Computed values

* ζ′-Au5Sn: LDA computed band-gap energy 0.00 eV; vs expt.: band gap 0 eV (a metal, no gap)
* W2RuAg in P4/mmm: PBEsol+DMFT computed band-gap energy 0.00 eV
* CoPdNi6Ge4 in P4mm, 2/2 superlattice: PBEsol computed band-gap energy 0.00 eV
* osmium dinitride in Pnnm: PBEsol+SOC computed band-gap energy 0.00 eV
* Cd3Zn3SeSTe4 in Pm, 1/1 superlattice: PBE0@PBE computed band-gap energy 1.78 eV
* Ba2Ag2In in Immm: PBEsol computed band-gap energy 0.00 eV
* SnGeSe4 in P2221, 2 + 2 superlattice: r2SCAN+D3(BJ) computed band-gap energy 1.90 eV
* ordered IrCoSi0.5Ge0.5 in P4mm, 1/1 superlattice: r²SCAN computed band-gap energy 0.00 eV
* ordered CdSi0.5Ge0.5N2 in I-4, 3/3 superlattice: RS-DDH computed band-gap energy 2.65 eV
* CuHg2BSe2S2 in C2, 1/1 superlattice: WC computed band-gap energy 0.16 eV
* ordered Zn0.5Cd0.5S in P4/mmm, 3/3 superlattice: HSE03 computed band-gap energy 0.54 eV
* rock salt niobium carbide: HSE06 computed band-gap energy 0.00 eV; vs expt.: band gap 0 eV (NaCl type, a metal, no gap)